First-principles data

With r²SCAN, we obtain for NbN (space group Fm-3m) (stretched along [100] with all other stress components relaxed to a constant 8 GPa hydrostatic pressure, stress and strain in excess of their hydrostatic values) (remark: in r2SCAN the structure is unstable, or nearly so, even before it's strained) a strain enthalpy (at 15% tensile strain) of 256.6 meV/atom and a strain enthalpy (at 17.5% tensile strain) of 311.6 meV/atom.

Calculations on AlAs (space group F-43m) (stretched along [111] with all other stress components relaxed to a constant 2 GPa hydrostatic tension, stress and strain in excess of their hydrostatic values) with r²SCAN yield a strain enthalpy (at 1% tensile strain) of 1.0 meV/atom, a strain enthalpy (at 2.5% tensile strain) of 6.0 meV/atom, a strain enthalpy (at 5% tensile strain) of 23.2 meV/atom, a strain enthalpy (at 7.5% tensile strain) of 50.2 meV/atom, a strain enthalpy (at 10% tensile strain) of 85.4 meV/atom and a strain enthalpy (at 12.5% tensile strain) of 126.6 meV/atom.

Calculations on Al₂Pt (space group Fm-3m) (CaF2 structure, [111] tensile test at a constant negative hydrostatic pressure of magnitude 2 GPa, other stresses relaxed, stress and strain zeroed at that pressure) with r²SCAN (remark: past the first instability in r2SCAN) yield a strain enthalpy (at 17.5% tensile strain) of 155.4 meV/atom, a strain enthalpy (at 20% tensile strain) of 191.3 meV/atom, a strain enthalpy (at 22.5% tensile strain) of 227.7 meV/atom, a strain enthalpy (at 25% tensile strain) of 265.2 meV/atom, a strain enthalpy (at 27.5% tensile strain) of 303.5 meV/atom and a strain enthalpy (at 30% tensile strain) of 342.1 meV/atom.

Calculations on RuSi (space group Pm-3m) (stretched along [111] with all other stress components relaxed to a constant 2 GPa hydrostatic tension, stress and strain in excess of their hydrostatic values) with r²SCAN yield a strain enthalpy (at 1% tensile strain) of 0.7 meV/atom, a strain enthalpy (at 2.5% tensile strain) of 4.7 meV/atom and a strain enthalpy (at 5% tensile strain) of 18.6 meV/atom.

Calculations on InAs (space group F-43m) (stretched along [111] with all other stress components relaxed to a constant 4 GPa hydrostatic pressure, stress and strain in excess of their hydrostatic values) with r²SCAN yield a strain enthalpy (at 25% tensile strain) of 408.4 meV/atom.

With r²SCAN, we obtain for Al₃Ta (space group I4/mmm) (D0₂₂ structure, (001)[010] shear at a constant hydrostatic pressure of 8 GPa, other stresses relaxed, stress and strain measured from the pressurized state) a strain enthalpy (at 1.4% shear strain) of 1.2 meV/atom, a strain enthalpy (at 3.5% shear strain) of 7.8 meV/atom, a strain enthalpy (at 7% shear strain) of 30.6 meV/atom, a strain enthalpy (at 10.5% shear strain) of 67.3 meV/atom, a strain enthalpy (at 14% shear strain) of 116.1 meV/atom and a strain enthalpy (at 17.5% shear strain) of 174.2 meV/atom.